[r²SCAN] Sc3PtGa3 (space group C2/m): real permittivity ε′ at 633 nm = -2.4, optical dielectric constant (imaginary part, 633 nm) = 15